Computed values

With r2SCAN + Kubo-Greenwood on PBEsol geometries, we obtain for a random distribution of Si on the Ti sublattice of titanium disilicide (#70) (concentration 36% on the titanium sublattice, 11.9 per 100 sites overall, frozen ions, orientationally averaged) (remark: not checked against measurements; the lattice partly rebuilt itself on relaxing; a cell changed shape, which a film might not allow; not fully relaxed) a residual electrical resistivity of 125 μΩ cm and a ratio of residual resistivity ρ0 to defect content of 10 μΩ cm per % of sites.

With r2SCAN + Kubo-Greenwood on PBEsol geometries, we obtain for site-exchange disorder in osmium monosilicide (#221) (direction-averaged, atomic motion neglected, long-range order 0.75, ordered limit 1, random limit 0) (remark: not checked against measurements; the true value may be far higher, owing to localization; run without spin, though such a defect may be magnetic; spin-orbit coupling, which is left out, would probably raise it; the lattice partly rebuilt itself on relaxing) a residual electrical resistivity of 336 μΩ cm.

Calculations on a random distribution of Al on the Ni sublattice of Al3Ni (#62) (concentration 25% on the nickel sublattice, 6.2 per 100 sites overall, frozen ions, orientationally averaged) with PBEsol + Kubo-Greenwood (remark: not checked against measurements; many defects may have changed form on relaxing; a cell changed shape, which a film might not allow) yield a residual electrical resistivity of 43.3 μΩ cm and a ratio of residual resistivity ρ0 to defect content of 6.9 μΩ cm per % of sites.

Calculations on randomly distributed O interstitials in nickel monoaluminide (#221) (c = 6.1/100 per lattice site, no phonons, direction-averaged) with PBEsol + Kubo-Greenwood (remark: not checked against measurements; not fully relaxed) yield a residual electrical resistivity of 66.7 μΩ cm and a ratio of residual resistivity ρ0 to defect content of 11 μΩ cm per % of sites.